First-principles data

Q: What does r2SCAN+D3(BJ)-ATM give for Li4O6SnTi (C2/m, no. 12) (remark: doubtful: the cell and its end members may not have kept one structure)?
A: The energy of mixing ΔE_mix (reference states: Li2SnO3 and Li2TiO3, both in space group Cmmm) is 23.41 meV per atom.